DFT results

Formula; Functional; Remark; Activation barrier relative to the adsorbed reactant [eV]
OSiO* → SiO* + O* on Ru(0001); r2SCAN+rVV10//rev-vdW-DF2; the same calculation in rev-vdW-DF2 missed its lab check; 0.85